Task: estimate the SevenNet-0 (machine-learned potential) result for Cr2HfTa2Ti (space group C2/m, monoclinic).
Answer: mixing enthalpy with respect to Imma TiTaCr and Imma HfTaCr -2.067 meV per atom